First-principles data

formula, symmetry, case, method, remark, result
CdAs2, I4122, +1.6% uniaxial strain along [001], hybrid DFT (HSE06), -, softest optical mode frequency at q = 0 (negative if unstable) 53.61 cm-1
SrCO3 (strontium carbonate), "R3m, rhombohedral", -0.75% uniaxial strain parallel to [0001], DFT (r2SCAN), -, softest optical mode frequency at q = 0 (negative if unstable) 143.2 cm-1
intermetallic Ir2Pt, "Immm, orthorhombic", -, DFT-PBEsol, -, softest optical mode frequency at q = 0 (negative if unstable) 111.6 cm-1; electron-phonon coupling constant λ 0.445; electron MFP at 300 K 6.085 nm
scandium ruthenium phosphide Sc2RuP, "Amm2, orthorhombic", -, PET-OMAD-S (machine-learned potential), doubtful: it relaxed to a cell whose proportions differ from the given one's by over 8%, softest optical mode frequency at q = 0 (negative if unstable) 134.4 cm-1